| Formula | Space group | Case | Theory | Lattice thermal conductivity along [001] at 300 K obtained by solving the BTE with r2SCAN force constants [W/(m K)] |
|---|---|---|---|---|
| SrBi2S4 | Pnma | temperature: 300 | r2SCAN+rVV10 | 0.68 |